First-principles data

Formula & Case & Method & Remark & Quadrupole coupling eQVzz/h of ⁹¹Zr [MHz] & Field-gradient asymmetry η \\
\hline
m-zirconium(IV) oxide & Y$_{\mathrm{Zr}}$-V$_{\mathrm{O}}$ associate, charge 0, spin 1/2, on the O site with 3 Zr at a mean 2.09 Å, about C1 symmetry, nucleus: Zr with 7 O at 2.06 to 2.27 Å, 3.4 Å from the atom with the most spin & DFT-HSE06 & not checked against measurements & -27.1 & 0.34 \\